First-principles data

Crystal; Space group; Case; Functional; Result
half-Heusler ScPtSb; -; -; GGA-PBEsol; formation energy -1.19 eV per atom
Nb3CO2; Amm2; -; HSE06 hybrid DFT; density of states within about 0.4 eV of the Fermi level 0.264 states/eV per atom
CaCuTeF; P4/nmm; -0.75% biaxial strain in the (001) plane; vdW-DF3-opt2; volume 18.5 Å³ per atom
intermetallic Sc₄Al₃; P6/mmm, No. 191; -; HSE06 hybrid DFT; bulk modulus 74 GPa